First-principles data

formula & symmetry & case & method & remark & result \\
\hline
Au$_2$Al(010) slab & Cmc2$_1$, No. 36 & 8.9 Å slab & BEEF-vdW & - & electron work function 4.8 eV \\
MoRu$_3$Al$_2$(110) slab & P4/mmm, No. 123 & 8.4 Å slab & r2SCAN meta-GGA & - & DOS within ~0.2 eV of E$_F$ 0.578 states/eV per atom \\
MgCd$_4$S$_5$(100) slab & I$\bar{4}$m2, No. 119 & 8.2 Å slab & HSE06 hybrid DFT & - & calculated smallest direct gap 2.853 eV \\
Sc6Rh5Ge & Immm & - & r2SCAN meta-GGA & - & unit-cell edge length a 4.560 angstrom; unit-cell edge length b 6.471 angstrom; cell parameter along the c axis 13.78 angstrom; mass per unit volume 7.000 g/cm3; average nearest-neighbor distance ⟨d$_{NN}$⟩ 2.774 angstrom; shortest interatomic distance 2.763 angstrom \\
Fe$_3$Co$_4$Ni$_5$ & P2/m, No. 10 & substitutional platinum impurity at the nickel site ($\mathrm{Pt_{Ni}}$) (site 1 of 3), 1/10 substitution & DFT (PBEsol) & - & DOS within ~0.4 eV of E$_F$ 0.897 states/eV per atom; electron spin polarization in an energy window around E$_F$ -42.65 %; net magnetic moment of the simulation cell (spin only) 34.66 Bohr magnetons; highest spin magnetic moment among all atomic sites 2.741 Bohr magnetons \\
HfCoAl & P31m, No. 157 & - & vdW-DF-cx & - & DOS within ~0.4 eV of E$_F$ 0.707 states/eV per atom \\
Y$_4$RhNi$_3$ & Pmm2, No. 25 & substitutional iron impurity at the nickel site ($\mathrm{Fe_{Ni}}$) (site 1 of 3), 1/12 substitution & PET-OMat-S (machine-learned potential) & - & ΔE$_{sub}$ 1.2 eV \\
Ca$_3$Pt$_4$Ga$_2$ & C2/m, No. 12 & - & DFT (PBEsol) & - & bulk modulus B 88 GPa \\
KInBr3 & P-3 & Tl substituting for In (site 2 of 2), 1 in 8 & r2SCAN meta-GGA & - & ΔE$_{sub}$ 0.9 eV \\
LaPS & Pnma, No. 62 & - & PET-OMat-S (machine-learned potential) & - & E$_f$ -1.7 eV/atom \\
BaNbRhO$_6$ & P312, No. 149 & - & DFT (PBEsol) & - & c$_{44}$ 31.02 GPa; highest spin magnetic moment among all atomic sites 0.937 Bohr magnetons; isotropic Poisson ratio (VRH) 0.346; longitudinal acoustic velocity (polycrystalline average) 5.090 km/s; polycrystalline transverse sound velocity 2.471 km/s; Debye temperature (elastic) 334.4 K \\
InAl$_2$Sb$_3$ & Cc, No. 9 & substitutional germanium impurity at the indium site ($\mathrm{Ge_{In}}$), 1/6 substitution & r²SCAN+rVV10 & - & calculated largest energy gap near the Fermi level 0.552 eV; calculated HOMO-LUMO energy gap ΔE$_{HL}$ 0.000 eV \\
BeZn$_3$Te$_4$ & P$\bar{4}$3m, No. 215 & substitutional gallium impurity at the zinc site ($\mathrm{Ga_{Zn}}$), 1/12 substitution & r²SCAN+D3(BJ)+SOC & doubtful: it includes the strain energy of another functional's geometry & ΔE$_{sub}$ 1.5 eV \\
CoGaGe & - & (110) slab, ca. 10 Å thick, in the ordered crystal's own setting, outermost Co sites occupied by Ni & PBEsol+DMFT & - & long-time d-shell moment in the paramagnet (maximum over sites) 0.142 Bohr magnetons; max. d-shell μ$_{inst}$ 1.355 Bohr magnetons; mass enhancement m*/m 1.214 \\
MnCu3Al6 & P3m1 & (11-20) surface, 4.1 Å film & HSE12s & - & net magnetization 0.5 μB per atom \\
CaPt$_2$Zn & C2/m, No. 12 & neutral hydrogen interstitial defect ($\mathrm{H_{i}}$), 36-site supercell, all Δμ = 0 relative to the elemental phases & r2SCAN meta-GGA & - & E$_f$ 0.2 eV \\
Ti$_2$MoGa$_2$ & P4/mbm, No. 127 & substitutional germanium impurity at the gallium site ($\mathrm{Ge_{Ga}}$), 1/12 substitution & TM & - & DOS within ~0.4 eV of E$_F$ 0.640 states/eV per atom \\
CsTe$_2$O$_6$ & Fd$\bar{3}$m, No. 227 & - & mBEEF & - & DOS within ~0.4 eV of E$_F$ 0.057 states/eV per atom \\
BaScAu(100) slab & P4/nmm, No. 129 & 12.0 Å slab & r²SCAN+SOC & doubtful: it includes the strain energy of another functional's geometry & surface formation energy 0.8 J/m² \\
BiTe2 & C2/m & neutral Te vacancy (site 1 of 4), 36-atom cell & r²SCAN+D3(BJ) & - & avg. 1NN radial relaxation around the defect (+ outward, − inward) -0.196 angstrom; maximum host-atom displacement 0.628 angstrom \\
In$_3$Sn & I4/mmm, No. 139 & substitutional antimony impurity at the tin site ($\mathrm{Sb_{Sn}}$), 1/8 substitution & HSE06 hybrid DFT & doubtful & DOS within ~0.4 eV of E$_F$ 0.369 states/eV per atom \\
Ba2PI & R-3m & (11-20) surface, 9.4 Å film & vdW-DF-C09 & - & VBM depth below vacuum 2.6 eV \\
Si$_2$CGe & Pmm2, No. 25 & neutral missing germanium atom ($\mathrm{v_{Ge}}$) (site 2 of 3), 48-site supercell, all Δμ = 0 relative to the elemental phases & PET-OMAD-S (machine-learned potential) & - & E$_f$ -0.8 eV \\
CsBeBr$_3$ & R3m, No. 160 & neutral copper interstitial defect ($\mathrm{Cu_{i}}$), 35-site supercell & RS-DDH & - & calculated largest energy gap near the Fermi level 2.924 eV; calculated HOMO-LUMO energy gap ΔE$_{HL}$ 2.845 eV; net magnetic moment of the simulation cell (spin only) 1 Bohr magnetons; highest spin magnetic moment among all atomic sites 0.173 Bohr magnetons \\